crystal, space group, case, theory, remark, result
orthorhombic Sb2Se3, Pnma, "Cd on Sb's site, on the 4c site with 6 Se neighbours at a mean 2.95 Å", r²SCAN+rVV10 with HSE06 band edges, this method missed its lab check, highest thermodynamically stable charge state 1 e; lowest stable net charge -1 e
a shorted capacitor of tetragonal (P4mm) PbTiO3 (001) between Ru(0001) electrodes, -, "11 cation planes thick, ending in TiO2, hcp Ru strained to fit the film, abrupt single-domain model", r²SCAN+rVV10, "not checked against measurements; a band edge is near the Fermi level in r2SCAN+rVV10, so carriers may spill into the film", normal component of the zero-field polarisation for the structure at the film's mid-thickness 88.7 μC cm⁻²; electric displacement field (D) at the film midplane 88.2 μC cm⁻²
TiSi2, Cmcm, "interstitial S, most stable site, S next to 3 Si and 2 Ti, S taken from S2 gas", r²SCAN, not checked against measurements, solution energy without ZPE correction 4.29 eV; heat of solution with zero-point correction 4.35 eV
the reaction HCHO* → CH2* + O* on Mo(110) precovered with 2.3 (EtCp) per nm², -, 1.75 nm² cell, r²SCAN+rVV10//rev-vdW-DF2, not checked against measurements, ΔE_rxn (species adsorbed separately) -1.69 eV
Al(dmap)Cl adsorbed on Al-terminated NiAl(100), -, dmap: 1-dimethylamino-2-propoxide, rev-vdW-DF2, -, Al–N bond length in the adsorbate 2.07 Å; largest C-N bond length inside the adsorbate 1.49 Å; Al–Cl bond length in the adsorbate 2.51 Å
H3O⁺-promoted hydrolysis of the Si–O bond in the Ga silicate model cluster Si(OH)3-OGa(OH)2(H2O) in water, -, "3 further explicit waters, etchant at 1 mol/L, associative path", ωB97M-V/SMD//B3LYP-D4, "this method missed its lab check; includes the metal's uptake of water; the metal may hold too few waters; forms with a further bridge, which can be much lower, were left out", electronic energy of the second intermediate (adduct) relative to the isolated reactants -73.6 kJ mol⁻¹
wurtzite ZnO, -, "pair made of aluminum on the zinc site and silver on the zinc site, in its lowest form at each charge", r²SCAN, not checked against measurements, "lowest principal elastic dipole moment at charge +1 and EF = Ev (positive sign: defect expands the lattice) 1.4 eV; middle eigenvalue of the elastic dipole tensor, charge state +1, EF at the valence band maximum (positive for lattice expansion) 4.2 eV; largest principal value of the elastic dipole tensor in charge state +1 with the Fermi level at the VBM (positive for lattice expansion) 7.4 eV"
HfZrO4, "Pc, #7", "pair made of yttrium on the zirconium site and fluorine on the oxygen site, polar orthorhombic phase, Hf and Zr in alternate (001) planes, charge +1, spin 1/2, on the O site with 1 Hf and 2 Zr at a mean 2.11 Å, about C1 symmetry, nucleus: Hf with 7 O at 2.09 to 2.24 Å, 2.12 Å from the atom with the most spin", HSE06, "a lower, rearranged state exists; the isotropic part lacks core polarization", ¹⁷⁷Hf principal hyperfine coupling constant (smallest in magnitude) -18.0 MHz; intermediate-magnitude principal value of the ¹⁷⁷Hf hyperfine tensor -18.3 MHz; hafnium-177 hyperfine interaction tensor eigenvalue farthest from zero -20.1 MHz